Computed values

Compound  Symmetry  Case  Functional  Remark  A_iso(¹⁸⁹Os) [MHz]
rutile GeO2  P42/mnm  Os on Ge's site, charge 0, spin 1, about D2h symmetry, nucleus: Os with 6 O at 1.95 to 1.97 Å, part of the defect and with the most spin  PBEsol on HSE06 geometries  transition-metal guests' couplings missed their lab check; much of the isotropic part may be the PAW potential's error; the PAW potential made test molecules' isotropic parts too large; the orbital term is left out, and may be large; the isotropic part lacks core polarization  -234